LDA predicts that TiNiCo$_{2}$Al$_{10}$ (I4/mmm, #139) (remark: doubtful: it includes the strain energy of another functional's geometry) has an excess enthalpy over a mechanical mixture of P4/mmm TiCoAl$_{5}$ and P4/mmm NiCoAl$_{5}$ of 28.32 meV/atom.